Calculated properties

When a Si-on-Al substitution (Si_Al) (site 1 of 2) in ScAlN₂ [Cm] (1 in 9) is calculated with LAK (remark: doubtful: it includes the strain energy of another functional's geometry), the substitution energy is 1.4 eV.